MoRuCo in P6$_3$/mmc
functional: DFT (r2SCAN)
theoretical energy band gap: 0.00 eV

Mg$_2$HfIn in P4/mmm
functional: MS2
theoretical energy band gap: 0.00 eV

FeCu3Ni3 in R3m
functional: BEEF-vdW
total magnetic moment per atom: 0.57 Bohr magnetons per atom

SO$_3$ in P2$_1$/c, strained +6.75% in shear between [001] and [010]
functional: HSE06+D3(BJ)
theoretical energy band gap: 7.50 eV